Computed values

| formula | symmetry | theory | remark | result |
|---|---|---|---|---|
| hexagonal BiCaNa | No. 194 | DFT-PBE | - | volume per atom 30.5 Å³ per atom |
| orthorhombic As$_3$Rb$_2$ | No. 69 | HSEsol | - | calculated bandgap energy 0.87 eV |
| rhombohedral LiOsO$_3$ (lithium osmate) | No. 167 | r2SCAN linear response, Monte Carlo | - | T_N (linear response) 678 K |
| orthorhombic F$_2$MnNa$_2$O$_4$S | No. 63 | DFT-r2SCAN | the magnetic order is undecided | net spin moment 0.00 μ_B/atom |
| orthorhombic PdPt$_3$Se$_4$ | No. 65 | r2SCAN+rVV10 | - | density 9.77 g cm⁻³; cohesive energy per atom 4.53 eV atom⁻¹; Fermi-level density of states 0.049 per eV per atom |
| tetragonal N$_2$RuTa$_2$ | No. 139 | DFT-r2SCAN | - | net spin moment 0.18 μ_B/atom |
| monoclinic Cs$_6$GaSb$_3$ | No. 11 | DFT-PBE | - | density 4.36 g cm⁻³; energy relative to competing phases -36 meV/atom; cohesive energy per atom 1.93 eV atom⁻¹ |
| tetragonal CdCr$_5$S$_8$ | No. 119 | DFT-r2SCAN | - | heat of formation -0.99 eV atom⁻¹ |